Calculated properties

formula	symmetry	functional	result
Sr6RhGa2 intermetallic	P-62m	r²SCAN	orbital-resolved DOS at EF for Sr 4d (eV⁻¹ per Sr atom) 0.31; orbital-resolved DOS at EF for Rh 4d (eV⁻¹ per Rh atom) 0.062; orbital-resolved DOS at EF for Ga 4s (eV⁻¹ per Ga atom) 0.023; orbital-resolved DOS at EF for Ga 4p (eV⁻¹ per Ga atom) 0.79
CaSc2GaO	P4/mmm	r²SCAN	orbital-resolved DOS at EF for Ca 3d (eV⁻¹ per Ca atom) 0.26; orbital-resolved DOS at EF for Sc 3d (eV⁻¹ per Sc atom) 0.92; orbital-resolved DOS at EF for Ga 4s (eV⁻¹ per Ga atom) 0.003; orbital-resolved DOS at EF for Ga 4p (eV⁻¹ per Ga atom) 0.013; orbital-resolved DOS at EF for O 2p (eV⁻¹ per O atom) 0.020
BaLaCl4	C2/c	r2SCAN+rVV10	orbital-resolved DOS at EF for Ba 5d (eV⁻¹ per Ba atom) 0.042; orbital-resolved DOS at EF for La 5d (eV⁻¹ per La atom) 0.21; orbital-resolved DOS at EF for La 4f (eV⁻¹ per La atom) 0.21; orbital-resolved DOS at EF for Cl 3p (eV⁻¹ per Cl atom) 0.002
NdRhIn	P-62m	r²SCAN	orbital-resolved DOS at EF for Nd 5d (eV⁻¹ per Nd atom) 0.73; orbital-resolved DOS at EF for Rh 4d (eV⁻¹ per Rh atom) 0.52; orbital-resolved DOS at EF for In 5s (eV⁻¹ per In atom) 0.042; orbital-resolved DOS at EF for In 5p (eV⁻¹ per In atom) 0.68
Ti3Fe2Sn3 intermetallic	P-62m	r²SCAN	orbital-resolved DOS at EF for Ti 3d (eV⁻¹ per Ti atom) 0.44; orbital-resolved DOS at EF for Fe 3d (eV⁻¹ per Fe atom) 0.39; orbital-resolved DOS at EF for Sn 5s (eV⁻¹ per Sn atom) 0.023; orbital-resolved DOS at EF for Sn 5p (eV⁻¹ per Sn atom) 0.12
copper manganese aluminum telluride Cu2MnAlTe4	I-42m	r2SCAN+rVV10	orbital-resolved DOS at EF for Cu 3d (eV⁻¹ per Cu atom) 0.36; orbital-resolved DOS at EF for Mn 3d (eV⁻¹ per Mn atom) 0.15; orbital-resolved DOS at EF for Al 3p (eV⁻¹ per Al atom) 0.045; orbital-resolved DOS at EF for Te 5s (eV⁻¹ per Te atom) 0.007; orbital-resolved DOS at EF for Te 5p (eV⁻¹ per Te atom) 0.45
NbCoIrAl intermetallic	F-43m	r²SCAN	orbital-resolved DOS at EF for Nb 4d (eV⁻¹ per Nb atom) 0.10; orbital-resolved DOS at EF for Co 3d (eV⁻¹ per Co atom) 0.048; orbital-resolved DOS at EF for Ir 5d (eV⁻¹ per Ir atom) 0.022; orbital-resolved DOS at EF for Al 3p (eV⁻¹ per Al atom) 0.019
SrAgGa2Sn intermetallic	Imm2	r²SCAN	orbital-resolved DOS at EF for Sr 4d (eV⁻¹ per Sr atom) 0.23; orbital-resolved DOS at EF for Ag 4d (eV⁻¹ per Ag atom) 0.049; orbital-resolved DOS at EF for Ga 4s (eV⁻¹ per Ga atom) 0.048; orbital-resolved DOS at EF for Ga 4p (eV⁻¹ per Ga atom) 0.19; orbital-resolved DOS at EF for Sn 5s (eV⁻¹ per Sn atom) 0.022; orbital-resolved DOS at EF for Sn 5p (eV⁻¹ per Sn atom) 0.29